DFT results

Calculations on ScIn2S4 (Imma, #74) with DFT (r2SCAN) yield a near-Fermi-level density of states (DOS, window half-width ≈ 0.4 eV) of 0.400 states/eV per atom.

Calculations on C5N4 (R3c, #161) ((11-20) plane strained biaxially by +2%) with HSE12 yield a theoretical bandgap energy of 8.19 eV.

Calculations on BaSrSbCl (R3m, #160) with DFT (r2SCAN) yield a theoretical bandgap energy of 1.27 eV.

Calculations on Li2MgI4 (Cmmm, #65) with LAK yield a ΔE_f of -1.40 eV atom⁻¹.

With DFT (r2SCAN), we obtain for TaSi (Cmmm, #65) a ΔE_f of -0.21 eV atom⁻¹.

Calculations on TaV2Ni6Hg3 (Cmmm) with HISS+SOC yield a V/N of 13.7 Å³ per atom.

Calculations on Fe3CoPtNi7 (Pmmm, #47) ((001) plane strained biaxially by +0.5%) with DFT-PBEsol yield a magnetic moment of 1.26 Bohr magnetons per atom.

Calculations on BeZn2Se2Te (P3m1) with SevenNet-l3i5 (machine-learned potential) yield a V/N of 23.5 Å³ per atom.

Calculations on LaF3 (P6_3/mmc, #194) (uniaxially strained by +2% along [0001], zero transverse strain) with GW (G0W0@PBEsol) yield a theoretical smallest valence-to-conduction band gap at the same k-point of 10.90 eV and a median optical transition energy of 16.34 eV. In experiments on unstrained LaF3 (P-3c1), the band gap is 10.0 eV (approximate value).

Calculations on Ru2NiCuAl2 (P4mm, #99) (under an applied pressure of 10 GPa) with DFT (r2SCAN) yield a near-Fermi-level density of states (DOS, window half-width ≈ 0.4 eV) of 0.779 states/eV per atom.

Calculations on Au4Ag4Pb (I4/mmm, #139) with MACE-MPA-0 (machine-learned potential) yield a lowest ω_opt(Γ) (< 0 if imaginary) of 43.56 1/cm.

With GAM, we obtain for ZnPd2In (Fm-3m, #225) a V/N of 16.8 Å³ per atom.

Calculations on Lu2CrAlO6 (P4/mmm, #123) with hybrid DFT (HSE06) (remark: not the ground state) yield a magnetic moment of 0.30 Bohr magnetons per atom.

With r2SCAN+rVV10, we obtain for TiFe2Zn (P4/mmm, #123) (at the lattice parameters of TiFe2Cd) (remark: doubtful) a near-Fermi-level density of states (DOS, window half-width ≈ 0.2 eV) of 0.690 states/eV per atom, a mean Fermi speed of 2.928 10⁵ m/s, a spin polarisation near the Fermi level of -40.63 % and a maximum spin magnetic moment on a single atom of 2.891 μ_B.

Calculations on Ni4Cu3 (I4/mmm, #139) with hybrid DFT (HSE06) yield a theoretical bandgap energy of 0.00 eV.

With hybrid DFT (HSE06), we obtain for CaMg2CdSe4 (Fmmm, #69) a theoretical bandgap energy of 2.00 eV.